Calculated properties

Compound	Symmetry	System	Theory	Result
(11-20)-oriented ordered Hf0.5Zr0.5N surface	P-6m2	d_slab = 7.9 Å	GGA-PBEsol	mean nearest-neighbour distance 2.155 angstrom; z_max − z_min of the slab's atomic positions 6.274 angstrom; shortest nearest-neighbor distance 2.065 angstrom
Pd-Au-Sn compound PdAuSn8	C222	(100) facet, d_slab = 6.6 Å	GGA-PBE	mean nearest-neighbour distance 2.817 angstrom; z_max − z_min of the slab's atomic positions 4.458 angstrom; shortest nearest-neighbor distance 2.731 angstrom
zirconium sulfide (ZrS)	P63/mmc	(10-10) facet, d_slab = 5.8 Å	r²SCAN	mean nearest-neighbour distance 2.602 angstrom; z_max − z_min of the slab's atomic positions 4.947 angstrom; shortest nearest-neighbor distance 2.595 angstrom
Ti-W-Al compound TiWAl	Fmm2	(001) facet, d_slab = 20.9 Å	GGA-PBEsol	mean nearest-neighbour distance 2.660 angstrom; z_max − z_min of the slab's atomic positions 19.08 angstrom; shortest nearest-neighbor distance 2.499 angstrom
(11-20)-oriented HgZnSeTe surface	R3m	d_slab = 4.4 Å	GGA-PBE	mean nearest-neighbour distance 2.533 angstrom; z_max − z_min of the slab's atomic positions 3.082 angstrom; shortest nearest-neighbor distance 2.404 angstrom
(11-20)-oriented ordered Ga0.5Al0.5P surface	R3m	d_slab = 11.6 Å	GGA-PBEsol	mean nearest-neighbour distance 2.340 angstrom; z_max − z_min of the slab's atomic positions 10.08 angstrom; shortest nearest-neighbor distance 2.316 angstrom
(110)-oriented zinc blende CdO surface	-	d_slab = 9.0 Å	GGA-PBEsol	mean nearest-neighbour distance 2.132 angstrom; z_max − z_min of the slab's atomic positions 7.186 angstrom
WMo3N4	P-6m2	(11-20) surface, 7.1 Å film	GGA-PBEsol	mean nearest-neighbour distance 2.084 angstrom; z_max − z_min of the slab's atomic positions 5.539 angstrom; shortest nearest-neighbor distance 2.027 angstrom